Simulation summary

Os₂TiV (Fm3̄m); PBE; density 13.95 g/cm³; energy above competing phases 28 meV/atom; cohesive energy 7.31 eV/atom; states at Fermi level 0.93 per eV per atom